Calculations on monoclinic In2CaCl6 (No. 15) with r2SCAN+rVV10 yield a mean Bader effective charge QB of Ca of 1.61 e, a mean Bader effective charge QB of In of 1.19 e and a mean Bader effective charge QB of Cl of -0.66 e.